Calculated properties

## bare Pt(111) following bromine adsorption, 5.0 × 10¹⁴ cm⁻² Br added, periodic surface cell, 0.80 nm² in area
rev-vdW-DF2//r2SCAN+rVV10 results
remark: r2SCAN+rVV10 missed its lab check on level shifts; r2SCAN+rVV10's magnetism here may be an artefact
ΔWF vs. unmodified surface: -0.90 eV